First-principles data

According to HISS, N_O in amorphous In-Zn oxide (In:Zn = 2:1) (O site originally coordinated by three In at 2.09, 2.22 and 2.25 Å and one Zn at 2.47 Å) (remark: a learned potential made the glass; not checked against measurements, and a related check on crystals missed; one site in one model; includes a lasting rearrangement of the glass) has a V_O filling energy per ½N₂ (charge 0 vacant, -1 occupied, ε_F at the CBM, negative if energy is released) of 0.51 eV and a V_O filling energy per ½N₂ (charge +2 vacant, -1 occupied, ε_F at the CBM, negative if energy is released) of 1.51 eV.